Crystal, Symmetry, System, Theory, Enthalpy of formation [eV per atom]
tetragonal Zn5AgCo2Mg2, No. 127, -, DFT (r2SCAN), 0.01
monoclinic BaSbF6, No. 12, -, DFT (r2SCAN), -3.00
CuIn0.1Sc0.9O2, R-3m, random alloy, DFT (r2SCAN), -2.46
Ba5Nb0.5Ta3.5O15, P-3m1, random alloy, DFT (r2SCAN), -3.30
V3Ge0.75Ga0.25, No. 223, substitutionally disordered alloy, DFT (r2SCAN), -0.35
Ti3.5V0.5O7, No. 1, substitutionally disordered alloy, r2SCAN+U, -3.17
monoclinic SbP5, No. 8, -, r2SCAN+rVV10, 0.10
monoclinic Hf2Y2N3, No. 12, -, DFT (r2SCAN), -1.67